Calculated properties

Task: estimate the MS-PBEl result for Ge substituting for Sn in Au7AgIn2Sn2 (space group C2/m) (1 in 4).
Answer: density of electronic states g(E) within roughly 0.4 eV on either side of the Fermi level 0.343 states/eV per atom

Q: What does HSE give for a neutral v$_\text{Ca}$ center in ZnCaSi (space group P6$_{3}$/mmc) (54-atom cell) (remark: doubtful)?
A: The density of electronic states g(E) within roughly 0.4 eV on either side of the Fermi level is 0.154 states/eV per atom.